Within PBE0-D3(BJ)//ωB97X-D3(BJ), the Ru(CH$_{3}$)$_{2}$F$_{3}$···Al(CH$_{3}$)$_{2}$F product complex formed by gas-phase ligand exchange between Ru(CH$_{3}$)F$_{4}$ and Al(CH$_{3}$)$_{3}$ (S = 3/2) (remark: not checked against measurements) is found to have an enthalpy at 298 K relative to the separated reactants of -258.2 kJ/mol.
Within ωB97M-V//ωB97X-D3(BJ), the entrance-channel complex of the gas-phase RhCl₃F₃ + HCl → RhCl₄F₂ + HF protolysis (quartet) (remark: not checked against measurements; a ground state's spin is unsure; a species has a lower, rearranged form) is found to have an enthalpy at 298 K relative to the separated reactants of -80.3 kJ/mol.
the reactant complex of the gas-phase ligand exchange Al(CH3)2Cl + SnCl4 → Al(CH3)Cl2 + Sn(CH3)Cl3 (singlet) was studied in ωB97M-V//ωB97X-D3(BJ) (remark: not checked against measurements), where its enthalpy at 298 K relative to the separated reactants equals -37.1 kJ/mol.
Within PW6B95-D3(BJ)//ωB97X-D3(BJ), the product complex of the gas-phase ligand exchange Ni(tmeda)Cl2 + Al(C2H5)3 → Ni(tmeda)(C2H5)Cl + Al(C2H5)2Cl (triplet; tmeda: tetramethylethylenediamine) (remark: not checked against measurements) is found to have an enthalpy at 298 K relative to the separated reactants of -119.6 kJ/mol.
the product adduct in the gas-phase ligand-exchange reaction of RuCl₄ with AlI₃ to give RuCl₃I and AlClI₂ (singlet) was studied in PW6B95-D3(BJ)//ωB97X-D3(BJ) (remark: not checked against measurements; a ground state's spin is unsure; spin-contaminated), where its enthalpy at 298 K relative to the separated reactants equals -141.5 kJ/mol.
the pre-reaction complex of the gas-phase protolysis GaF$_{3}$ + CH$_{3}$CH(CH$_{3}$)OH → Ga(CH$_{3}$CH(CH$_{3}$)O)F$_{2}$ + HF (multiplicity: singlet) was studied in ωB97M-V//ωB97X-D3(BJ) (remark: not checked against measurements), where its enthalpy at 298 K relative to the separated reactants equals -134.3 kJ/mol.
Within ωB97M-V//ωB97X-D3(BJ), the pre-reactive complex for gas-phase ligand exchange between Hf(C$_{2}$H$_{5}$)Cl$_{3}$ and Zn(C$_{2}$H$_{5}$)$_{2}$ to form Hf(C$_{2}$H$_{5}$)$_{2}$Cl$_{2}$ and Zn(C$_{2}$H$_{5}$)Cl (multiplicity: singlet) (remark: not checked against measurements) is found to have an enthalpy at 298 K relative to the separated reactants of -23.5 kJ/mol.
the pre-reactive complex for gas-phase ligand exchange between TiH$_{3}$F and BH$_{3}$ to form TiH$_{4}$ and BH$_{2}$F (multiplicity: singlet) was studied in PW6B95-D3(BJ)//ωB97X-D3(BJ) (remark: not checked against measurements), where its enthalpy at 298 K relative to the separated reactants equals -241.1 kJ/mol.
the reactant complex of the gas-phase addition Mo((CH3)3CN)2(N(CH3)2)2 + CH3OH → Mo((CH3)3CNH)((CH3)3CN)(N(CH3)2)2(CH3O) (multiplicity: singlet) was studied in PBE0-D3(BJ)//ωB97X-D3(BJ) (remark: not checked against measurements), where its enthalpy at 298 K relative to the separated reactants equals -29.1 kJ/mol.
the reactant complex of the gas-phase abstraction Ru(cymene)(chd) + CH3 → Ru(cyclo[C(C(CH3)2)CHCHC(CH3)CHCH])(chd) + CH4 (doublet; chd: 1,3-cyclohexadiene, cymene: p-cymene) was studied in ωB97M-V//ωB97X-D3(BJ) (remark: not checked against measurements), where its enthalpy at 298 K relative to the separated reactants equals -6.5 kJ/mol.
Within PW6B95-D3(BJ)//ωB97X-D3(BJ), an intermediate of the gas-phase ligand exchange Ni(Me-amd)2 + AlH3 → NiH(Me-amd) + AlH2(Me-amd) (singlet, with both the old and the new bonds; Me-amd: N,N'-dimethylacetamidinate) (remark: not checked against measurements; spin-contaminated) is found to have an enthalpy at 298 K relative to the separated reactants of -215.2 kJ/mol.
Within ωB97M-V//ωB97X-D3(BJ), the product complex of the gas-phase abstraction Ga(C2H5)3 + NH2 → Ga(CH3CH)(C2H5)2 + NH3 (doublet) (remark: not checked against measurements) is found to have an enthalpy at 298 K relative to the separated reactants of -117.3 kJ/mol.
the ScBr$_{2}$Cl···TiBrCl$_{3}$ product complex formed by gas-phase ligand exchange between ScBr$_{3}$ and TiCl$_{4}$ (multiplicity: singlet) was studied in r2SCAN-D4//ωB97X-D3(BJ) (remark: not checked against measurements), where its enthalpy at 298 K relative to the separated reactants equals -75.3 kJ/mol.
an intermediate of the gas-phase ligand exchange Rh(hfac)(CO)2 + AlCl3 → RhCl(CO)2 + Al(hfac)Cl2 (singlet, with both the old and the new bonds; hfac: hexafluoroacetylacetonate) was studied in r2SCAN-D4//ωB97X-D3(BJ) (remark: not checked against measurements), where its enthalpy at 298 K relative to the separated reactants equals -102.7 kJ/mol.
Within r2SCAN-D4//ωB97X-D3(BJ), the HfH$_{2}$(CH$_{3}$O)$_{2}$···SiH$_{3}$OCH$_{3}$ product complex formed by gas-phase ligand exchange between HfH(CH$_{3}$O)$_{3}$ and SiH$_{4}$ (multiplicity: singlet) (remark: not checked against measurements) is found to have an enthalpy at 298 K relative to the separated reactants of 34.6 kJ/mol.
Within r2SCAN-D4//ωB97X-D3(BJ), the WO(CH$_{3}$)Cl$_{3}$···In(CH$_{3}$)$_{2}$Cl product complex formed by gas-phase ligand exchange between WOCl$_{4}$ and In(CH$_{3}$)$_{3}$ (multiplicity: singlet) (remark: not checked against measurements) is found to have an enthalpy at 298 K relative to the separated reactants of -124.2 kJ/mol.
the product complex of the gas-phase ligand exchange Ti(CH3)Cl3 + Al(N(CH3)2)3 → Ti(N(CH3)2)Cl3 + Al(N(CH3)2)2(CH3) (singlet) was studied in r2SCAN-D4//ωB97X-D3(BJ) (remark: not checked against measurements), where its enthalpy at 298 K relative to the separated reactants equals -183.6 kJ/mol.
Within ωB97M-V//ωB97X-D3(BJ), the product complex of the gas-phase ligand exchange Ir(hfac)(CO)2 + AlCl3 → IrCl(CO)2 + Al(hfac)Cl2 (singlet; hfac: hexafluoroacetylacetonate) (remark: not checked against measurements) is found to have an enthalpy at 298 K relative to the separated reactants of -149.1 kJ/mol.
Within PBE0-D3(BJ)//ωB97X-D3(BJ), the reactant complex of the gas-phase ligand exchange NiHCl + BH3 → NiH2 + BH2Cl (triplet) (remark: not checked against measurements) is found to have an enthalpy at 298 K relative to the separated reactants of -229.5 kJ/mol.
Within ωB97M-V//ωB97X-D3(BJ), the TiH$_{4}$···SiH$_{3}$F product complex formed by gas-phase ligand exchange between TiH$_{3}$F and SiH$_{4}$ (multiplicity: singlet) (remark: not checked against measurements) is found to have an enthalpy at 298 K relative to the separated reactants of 60.0 kJ/mol.
the reactant complex of the gas-phase ligand exchange B(CH3)3 + Si(CH3)3(N(CH3)2) → B(CH3)2(N(CH3)2) + Si(CH3)4 (multiplicity: singlet) was studied in r2SCAN-D4//ωB97X-D3(BJ) (remark: not checked against measurements), where its enthalpy at 298 K relative to the separated reactants equals -34.7 kJ/mol.
the Sc(CH$_{3}$)Br$_{2}$···In(CH$_{3}$)$_{2}$Br product complex formed by gas-phase ligand exchange between ScBr$_{3}$ and In(CH$_{3}$)$_{3}$ (multiplicity: singlet) was studied in PW6B95-D3(BJ)//ωB97X-D3(BJ) (remark: not checked against measurements), where its enthalpy at 298 K relative to the separated reactants equals -132.5 kJ/mol.
the pre-reactive complex for gas-phase ligand exchange between TiH$_{3}$Br and AlH$_{3}$ to form TiH$_{4}$ and AlH$_{2}$Br (multiplicity: singlet) was studied in PBE0-D3(BJ)//ωB97X-D3(BJ) (remark: not checked against measurements), where its enthalpy at 298 K relative to the separated reactants equals -195.6 kJ/mol.
Within r2SCAN-D4//ωB97X-D3(BJ), the product complex of the gas-phase reaction Ti(N(CH3)2)4 + Si(NH2)4 → Ti(N(CH3)2)3(NH2) + Si(NH2)3(N(CH3)2) (singlet; second reactant: a molecular model of an amino group; surface modeled: silicon nitride) (remark: not checked against measurements) is found to have an enthalpy at 298 K relative to the separated reactants of -15.9 kJ/mol.